Computed values

| compound | symmetry | system | functional | remark | formation enthalpy [eV] |
|---|---|---|---|---|---|
| ZrTi3Te4P2 | - | neutral P vacancy (next to 4 Ti and 2 Zr) in a sheet, 20-atom cell, from the pure elements | PBEsol | - | 3.95 |
| As2GaIn4P3 | Cm | neutral P self-interstitial (P_{i}), supercell size: 30 atoms, reference: pure elements | r2SCAN | doubtful: it includes the strain energy of another functional's geometry | 2.28 |
| Bi2CoO6Sn | R3 | neutral missing Bi atom (VBi) (site 2 of 2), supercell size: 30 atoms, reference: pure elements | PBEsol | - | 2.08 |
| Al5As3P2 | Imm2 | neutral missing As atom (VAs) (site 2 of 2), supercell size: 30 atoms, reference: pure elements | PBE+D3 | doubtful: it includes the strain energy of another functional's geometry | 4.00 |